Q: What does LAK on r2SCAN geometries give for an O atom (bonded to 2 Ga and 2 Zn; 3.22 Å from the defect) at an O vacancy holding two H (charge +2; as one H on metal and a hydroxyl; the missing O was bonded to 3 Zn; nearest metals Zn at 1.8 Å, Zn at 2.2 Å, Zn at 2.5 Å, Zn at 3.2 Å and In at 3.7 Å) in non-crystalline InGaZnO4 formed by cooling at 270 kelvin per picosecond (remark: such values missed their lab check; a learned potential made the glass)?
A: The ¹⁷O quadrupole coupling constant (C_Q) is 3.44 MHz.

Task: estimate the HSE06 on r2SCAN geometries result for an O atom (bonded to 2 In and 1 Zn; 2.66 Å from the defect) at interstitial H (charge -1; as H on metal; nearest metals Zn at 1.7 Å, In at 1.9 Å, Zn at 2.3 Å, Zn at 2.9 Å and Ga at 3.1 Å) in amorphous In-Ga-Zn-O (In:Ga:Zn = 1:1:2) (remark: such values missed their lab check; a learned potential made the glass; usually not the lowest form at this charge; includes a lasting rearrangement of the glass).
Answer: ¹⁷O quadrupole coupling constant (C_Q) 4.69 MHz

Q: What does r2SCAN give for an O atom (bonded to 2 In, 1 Ga and 1 Zn at 1.84 to 2.34 Å) in amorphous In-Ga-Zn-O (In:Ga:Zn = 2:1:1) (defect-free, quenched sample 1) (remark: such values missed their lab check; a learned potential made the glass)?
A: The ¹⁷O quadrupole coupling constant (C_Q) is 2.90 MHz and the η (EFG) is 0.55.

Q: What does HSE06 on r2SCAN geometries give for an O atom (bonded to 1 In, 1 Ga and 1 Zn at 1.83 to 2.08 Å) in amorphous In-Ga-Zn-O (In:Ga:Zn = 1:3:2) (defect-free, quenched sample 7) (remark: such values missed their lab check; a learned potential made the glass)?
A: The ¹⁷O quadrupole coupling constant (C_Q) is 5.20 MHz.

Task: estimate the LAK on r2SCAN geometries result for an O atom (bonded to 2 In, 1 Ga and 1 Zn; 3.15 Å from the defect) at an O vacancy holding one H (charge +1; as H on metal; the missing O was bonded to 3 In; nearest metals In at 2.1 Å, In at 2.2 Å, In at 2.4 Å, In at 3.1 Å and In at 3.2 Å) in amorphous In-Ga-Zn-O (In:Ga:Zn = 4:2:3) (remark: such values missed their lab check; a learned potential made the glass; the sign means little, as η is near 1).
Answer: ¹⁷O quadrupole coupling constant (C_Q) -2.69 MHz

Q: What does r2SCAN give for an O atom (bonded to 2 In and 2 Zn; 3.00 Å from the defect) at interstitial H (charge -1; as H on metal; nearest metals Zn at 1.7 Å, In at 1.9 Å, Zn at 2.5 Å, Zn at 3.2 Å and In at 3.3 Å) in amorphous oxide of In and Zn in the atomic ratio 1:1 (remark: such values missed their lab check; a learned potential made the glass; usually not the lowest form at this charge)?
A: The ¹⁷O quadrupole coupling constant (C_Q) is 2.80 MHz and the η (EFG) is 0.24.

Task: estimate the r2SCAN with semicore states result for an O atom (bonded to 2 Ga and 1 Zn at 1.82 to 1.98 Å) (the lower in coupling of 2 such) in amorphous Ga-Zn oxide (Ga:Zn = 1:1) (defect-free, quenched sample 2) (remark: such values missed their lab check; a learned potential made the glass).
Answer: ¹⁷O quadrupole coupling constant (C_Q) 4.45 MHz

Task: estimate the LAK on r2SCAN geometries result for an O atom (bonded to 2 In and 1 Ga at 1.85 to 2.17 Å) in amorphous oxide of In and Ga in the atomic ratio 3:1 (defect-free, quenched sample 2) (remark: such values missed their lab check; a learned potential made the glass).
Answer: ¹⁷O quadrupole coupling constant (C_Q) 5.16 MHz

Q: What does r2SCAN give for an O atom (bonded to 2 In and 2 Zn; 2.83 Å from the defect) at interstitial H (charge -1; as H on metal; nearest metals In at 1.8 Å, Ga at 1.9 Å, In at 2.8 Å, In at 3.0 Å and In at 3.2 Å) in amorphous In-Ga-Zn-O (In:Ga:Zn = 3:1:1) (remark: such values missed their lab check; a learned potential made the glass; usually not the lowest form at this charge)?
A: The ¹⁷O quadrupole coupling constant (C_Q) is 3.23 MHz and the η (EFG) is 0.68.

Q: What does LAK on r2SCAN geometries give for an O atom (bonded to 3 In; 3.47 Å from the defect) at interstitial H (charge -1; as a hydroxyl; nearest metals Zn at 2.6 Å, In at 2.8 Å, In at 2.9 Å, In at 3.1 Å and In at 3.1 Å) in amorphous In-Ga-Zn oxide (In:Ga:Zn = 5:1:3) (remark: such values missed their lab check; a learned potential made the glass; metals trap two of the electrons, and in HSE06 such forms are almost never as stable as charge +1; includes a lasting rearrangement of the glass)?
A: The ¹⁷O quadrupole coupling constant (C_Q) is 3.99 MHz.

Q: What does r2SCAN give for an O atom (bonded to 1 Ga and 2 Zn; to 1 Ga and 3 Zn without the defect; 3.91 Å from the defect) at an O vacancy (charge 0; the missing O was bonded to 2 In and 2 Zn; nearest metals In at 1.8 Å, In at 2.2 Å, Zn at 2.4 Å, Zn at 3.0 Å and Zn at 3.4 Å) in amorphous In-Ga-Zn-O (In:Ga:Zn = 1:1:4) (remark: such values missed their lab check; a learned potential made the glass; it may ionize in a larger cell)?
A: The ¹⁷O quadrupole coupling constant (C_Q) is -4.07 MHz and the η (EFG) is 0.75.

Task: estimate the LAK on r2SCAN geometries result for an O atom (bonded to 1 In, 2 Ga and 1 Zn; 3.28 Å from the defect) at an O vacancy (charge 0; the missing O was bonded to 3 Ga; nearest metals Ga at 1.6 Å, Ga at 1.8 Å, Ga at 2.4 Å, Zn at 2.7 Å and Ga at 3.5 Å) in amorphous In-Ga-Zn-O (In:Ga:Zn = 1:2:1) (remark: such values missed their lab check; a learned potential made the glass).
Answer: ¹⁷O quadrupole coupling constant (C_Q) 1.59 MHz

Task: estimate the r2SCAN result for an O atom (of a hydroxyl; neighbours Zn at 1.99 Å (which has 4 O), Zn at 2.08 Å (4 O), In at 2.35 Å (6 O); H at 0.971 Å; 0.97 Å from the defect) at interstitial H (charge -1; as a hydroxyl; nearest metals Zn at 2.4 Å, Zn at 2.5 Å, In at 2.7 Å, Zn at 2.9 Å and Zn at 3.3 Å) in amorphous In-Ga-Zn-O (In:Ga:Zn = 5:1:6) (remark: such values missed their lab check; a learned potential made the glass; it may ionize in a larger cell; metals trap two of the electrons, and in HSE06 such forms are almost never as stable as charge +1).
Answer: ¹⁷O quadrupole coupling constant (C_Q) -6.22 MHz and η (EFG) 0.10

Task: estimate the LAK on r2SCAN geometries result for an O atom (bonded to 3 Ga; 3.36 Å from the defect) at interstitial H (charge +1; as a hydroxyl; nearest metals Ga at 2.3 Å, Ga at 2.4 Å, Ga at 2.5 Å, Ga at 2.7 Å and Ga at 3.1 Å) in amorphous Ga2O3 (remark: such values missed their lab check; a learned potential made the glass).
Answer: ¹⁷O quadrupole coupling constant (C_Q) 5.97 MHz

Q: What does r2SCAN give for an O atom (bonded to 4 Zn at 1.93 to 2.00 Å) (the lower in coupling of 2 such) in amorphous oxide of In and Zn in the atomic ratio 1:5 (defect-free, quenched sample 1) (remark: such values missed their lab check; a learned potential made the glass)?
A: The ¹⁷O quadrupole coupling constant (C_Q) is -2.30 MHz and the η (EFG) is 0.67.

Task: estimate the LAK on r2SCAN geometries result for an O atom (neighbours Zn at 1.97 Å (which has 4 O), Zn at 2.02 Å (4 O), In at 2.08 Å (5 O), Zn at 2.10 Å (5 O); 2.47 Å from the defect) at an O vacancy (charge +2; the missing O was bonded to 2 In and 2 Zn; nearest metals Zn at 2.1 Å, In at 2.4 Å, In at 2.5 Å, Zn at 2.5 Å and In at 3.2 Å) in amorphous In-Ga-Zn oxide (In:Ga:Zn = 3:1:2) (remark: such values missed their lab check; a learned potential made the glass; the sign means little, as η is near 1).
Answer: ¹⁷O quadrupole coupling constant (C_Q) -2.45 MHz and η (EFG) 0.98

Task: estimate the HSE06 on r2SCAN geometries result for an O atom (bonded to 1 In and 3 Zn at 1.95 to 2.13 Å) in amorphous oxide of In and Zn in the atomic ratio 1:2 (defect-free, quenched sample 1) (remark: such values missed their lab check; a learned potential made the glass).
Answer: ¹⁷O quadrupole coupling constant (C_Q) 2.17 MHz

Q: What does r2SCAN give for an O atom (bonded to 4 In; 3.23 Å from the defect) at an O vacancy (charge +2; the missing O was bonded to 3 In; nearest metals In at 2.2 Å, In at 2.6 Å, In at 2.7 Å, In at 3.4 Å and In at 3.7 Å) in amorphous In2O3 (remark: such values missed their lab check; a learned potential made the glass; includes a lasting rearrangement of the glass; the sign means little, as η is near 1)?
A: The ¹⁷O quadrupole coupling constant (C_Q) is -2.19 MHz and the η (EFG) is 0.98.

Task: estimate the r2SCAN with semicore states result for an O atom (bonded to 2 In, 1 Ga and 1 Zn at 2.00 to 2.13 Å) in amorphous In-Ga-Zn-O (In:Ga:Zn = 4:1:1) (defect-free, quenched sample 4) (remark: such values missed their lab check; a learned potential made the glass).
Answer: ¹⁷O quadrupole coupling constant (C_Q) -1.76 MHz